Computed values

crystal, system, functional, remark, equilibrium charge state at EF = E_VBM of Si [e], defect charge state with the Fermi level at the Si conduction band edge [e]
interstitial H near the interface of HfSiO4 on Si(001), "0.1 Å into the amorphous HfSiO4 from interface 2, the lower (001) face of Si against HfSiO4, bonded to 2 Si at charge +1, bonded to 1 Si at charge -1", HISS, one site in one model; shallow levels aren't counted, 1, -1